Computed values

the RPA on parting layers (on PBEsol's orbitals, with r2SCAN+rVV10's spacing and relaxation) gives tetragonal BiClO a RPA exfoliation energy of 22.3 meV/Å^2.